BiGaAsO6 (P-31c) | DFT (r2SCAN) | intraband plasma frequency: 2.71 eV | RMS Fermi velocity: 3.78 ×10⁵ m/s | interconnect figure of merit ρλ: 26.8 ×10⁻¹⁶ Ω m² | ωp,min: 2.45 eV | ωp,max: 3.18 eV | ρ × λ (best axis): 20.6 ×10⁻¹⁶ Ω m²
Sc4Pt2In (P63/mmc) | DFT (r2SCAN) | intraband plasma frequency: 2.54 eV | RMS Fermi velocity: 2.72 ×10⁵ m/s | interconnect figure of merit ρλ: 22.3 ×10⁻¹⁶ Ω m² | ωp,min: 2.21 eV | ωp,max: 3.11 eV | ρ × λ (best axis): 15.6 ×10⁻¹⁶ Ω m²
ordered Ba0.5Ca1.5Zn (C2/m) | DFT (r2SCAN) | intraband plasma frequency: 2.45 eV | RMS Fermi velocity: 3.11 ×10⁵ m/s | interconnect figure of merit ρλ: 28.0 ×10⁻¹⁶ Ω m² | ωp,min: 1.80 eV | ωp,max: 2.85 eV | ρ × λ (best axis): 22.5 ×10⁻¹⁶ Ω m²
Ti3VPt12 (P4/mmm) | DFT (r2SCAN) | intraband plasma frequency: 2.65 eV | RMS Fermi velocity: 3.31 ×10⁵ m/s | interconnect figure of merit ρλ: 27.1 ×10⁻¹⁶ Ω m² | ωp,min: 2.29 eV | ωp,max: 2.81 eV | ρ × λ (best axis): 24.5 ×10⁻¹⁶ Ω m²
Cu3TiS4 (P-43m) | DFT (r2SCAN) | intraband plasma frequency: 1.48 eV | RMS Fermi velocity: 1.29 ×10⁵ m/s | interconnect figure of merit ρλ: 32.8 ×10⁻¹⁶ Ω m² | transport spin polarization Pt: -47 %
La6SiAs2Te3 (C2/m) | r²SCAN+rVV10 | intraband plasma frequency: 3.30 eV | RMS Fermi velocity: 5.98 ×10⁵ m/s | interconnect figure of merit ρλ: 27.8 ×10⁻¹⁶ Ω m² | ωp,min: 3.00 eV | ωp,max: 3.50 eV | ρ × λ (best axis): 25.4 ×10⁻¹⁶ Ω m²
SrLa2As2 (P4/mbm) | r²SCAN+rVV10 | intraband plasma frequency: 1.38 eV | RMS Fermi velocity: 2.45 ×10⁵ m/s | interconnect figure of merit ρλ: 68.3 ×10⁻¹⁶ Ω m² | ωp,min: 1.24 eV | ωp,max: 1.62 eV | ρ × λ (best axis): 50.9 ×10⁻¹⁶ Ω m²
RhAuBi6 (R-3) | r²SCAN+rVV10 | intraband plasma frequency: 4.35 eV | RMS Fermi velocity: 6.48 ×10⁵ m/s | interconnect figure of merit ρλ: 18.0 ×10⁻¹⁶ Ω m² | ωp,min: 3.61 eV | ωp,max: 4.68 eV | ρ × λ (best axis): 15.6 ×10⁻¹⁶ Ω m²
Zr3Pt2AuZn3 (P-62m) | DFT (r2SCAN) | intraband plasma frequency: 3.47 eV | RMS Fermi velocity: 3.67 ×10⁵ m/s | interconnect figure of merit ρλ: 17.6 ×10⁻¹⁶ Ω m² | ωp,min: 2.20 eV | ωp,max: 5.15 eV | ρ × λ (best axis): 9.11 ×10⁻¹⁶ Ω m²
Bi5Sb2O12 (C2/m) | DFT (r2SCAN) | intraband plasma frequency: 1.69 eV | RMS Fermi velocity: 4.57 ×10⁵ m/s | interconnect figure of merit ρλ: 80.0 ×10⁻¹⁶ Ω m² | ωp,min: 0.86 eV | ωp,max: 2.52 eV | ρ × λ (best axis): 37.6 ×10⁻¹⁶ Ω m²
Zr2Mn3Ru (P63/mmc) | DFT (r2SCAN) | intraband plasma frequency: 1.78 eV | RMS Fermi velocity: 1.47 ×10⁵ m/s | interconnect figure of merit ρλ: 24.5 ×10⁻¹⁶ Ω m² | ωp,min: 1.76 eV | ωp,max: 1.79 eV | ρ × λ (best axis): 24.4 ×10⁻¹⁶ Ω m²
Mg3Ag4Al (R-3m) | DFT (r2SCAN) | intraband plasma frequency: 7.70 eV | RMS Fermi velocity: 13.1 ×10⁵ m/s | interconnect figure of merit ρλ: 11.2 ×10⁻¹⁶ Ω m² | ωp,min: 7.31 eV | ωp,max: 7.88 eV | ρ × λ (best axis): 10.5 ×10⁻¹⁶ Ω m²
Mn2Pt3Cu (Pmmm) | DFT (r2SCAN) | intraband plasma frequency: 4.11 eV | RMS Fermi velocity: 5.23 ×10⁵ m/s | interconnect figure of merit ρλ: 16.9 ×10⁻¹⁶ Ω m² | ωp,min: 3.88 eV | ωp,max: 4.51 eV | ρ × λ (best axis): 14.6 ×10⁻¹⁶ Ω m²
Y3Mg4 (P63/m) | DFT (r2SCAN) | intraband plasma frequency: 1.97 eV | RMS Fermi velocity: 2.24 ×10⁵ m/s | interconnect figure of merit ρλ: 31.7 ×10⁻¹⁶ Ω m² | ωp,min: 1.94 eV | ωp,max: 2.03 eV | ρ × λ (best axis): 28.7 ×10⁻¹⁶ Ω m²
HoAu2In (Fm-3m) | DFT (r2SCAN) | intraband plasma frequency: 6.61 eV | RMS Fermi velocity: 9.53 ×10⁵ m/s | interconnect figure of merit ρλ: 11.4 ×10⁻¹⁶ Ω m²
La2RuIrIn4 (Amm2) | DFT (r2SCAN) | intraband plasma frequency: 3.35 eV | RMS Fermi velocity: 5.09 ×10⁵ m/s | interconnect figure of merit ρλ: 23.9 ×10⁻¹⁶ Ω m² | ωp,min: 2.98 eV | ωp,max: 3.78 eV | ρ × λ (best axis): 19.2 ×10⁻¹⁶ Ω m²
Ti2NiPdCu2Ga2 (P-4m2) | DFT (r2SCAN) | intraband plasma frequency: 3.02 eV | RMS Fermi velocity: 3.45 ×10⁵ m/s | interconnect figure of merit ρλ: 19.2 ×10⁻¹⁶ Ω m² | ωp,min: 2.91 eV | ωp,max: 3.07 eV | ρ × λ (best axis): 18.5 ×10⁻¹⁶ Ω m²
Zr2Ir3Ga (P63/mmc) | DFT (r2SCAN) | intraband plasma frequency: 3.45 eV | RMS Fermi velocity: 3.40 ×10⁵ m/s | interconnect figure of merit ρλ: 15.2 ×10⁻¹⁶ Ω m² | ωp,min: 3.20 eV | ωp,max: 3.90 eV | ρ × λ (best axis): 12.5 ×10⁻¹⁶ Ω m²
Ta4Mo3Fe (Pmmm) | DFT (r2SCAN) | intraband plasma frequency: 4.95 eV | RMS Fermi velocity: 5.43 ×10⁵ m/s | interconnect figure of merit ρλ: 11.9 ×10⁻¹⁶ Ω m² | ωp,min: 3.31 eV | ωp,max: 5.86 eV | ρ × λ (best axis): 8.66 ×10⁻¹⁶ Ω m²
FeNi4Al (C2/m) | DFT (r2SCAN) | intraband plasma frequency: 3.61 eV | RMS Fermi velocity: 3.04 ×10⁵ m/s | interconnect figure of merit ρλ: 12.1 ×10⁻¹⁶ Ω m² | ωp,min: 2.70 eV | ωp,max: 4.36 eV | ρ × λ (best axis): 7.88 ×10⁻¹⁶ Ω m²
Zr6Zn5Sn (Immm) | DFT (r2SCAN) | intraband plasma frequency: 3.01 eV | RMS Fermi velocity: 3.00 ×10⁵ m/s | interconnect figure of merit ρλ: 18.0 ×10⁻¹⁶ Ω m² | ωp,min: 2.74 eV | ωp,max: 3.28 eV | ρ × λ (best axis): 14.7 ×10⁻¹⁶ Ω m²
Mn3Co2 (R-3m) | DFT (r2SCAN) | intraband plasma frequency: 2.61 eV | RMS Fermi velocity: 2.07 ×10⁵ m/s | interconnect figure of merit ρλ: 16.9 ×10⁻¹⁶ Ω m² | ωp,min: 2.24 eV | ωp,max: 2.78 eV | ρ × λ (best axis): 15.6 ×10⁻¹⁶ Ω m²
Sr3Y4Te8 (C2/m) | r²SCAN+rVV10 | intraband plasma frequency: 2.96 eV | RMS Fermi velocity: 6.40 ×10⁵ m/s | interconnect figure of merit ρλ: 36.2 ×10⁻¹⁶ Ω m² | ωp,min: 2.77 eV | ωp,max: 3.11 eV | ρ × λ (best axis): 33.6 ×10⁻¹⁶ Ω m²
AgGa4Al5 (C2/m) | DFT (r2SCAN) | intraband plasma frequency: 9.01 eV | RMS Fermi velocity: 12.5 ×10⁵ m/s | interconnect figure of merit ρλ: 8.06 ×10⁻¹⁶ Ω m² | ωp,min: 7.83 eV | ωp,max: 9.57 eV | ρ × λ (best axis): 7.22 ×10⁻¹⁶ Ω m²